[r²SCAN on HSE06 geometries] GaAs, Zn_{Ga}-V_{As} associate, charge -1, spin 1/2, about Cs symmetry, nucleus: As with 4 Ga at 2.45 to 2.49 Å, 2.49 Å from the atom with the most spin (remark: this charge is never the stable one): arsenic-75 quadrupolar coupling constant C_Q = 23.3 MHz, net spin within the atom's Voronoi cell = 0.054 electrons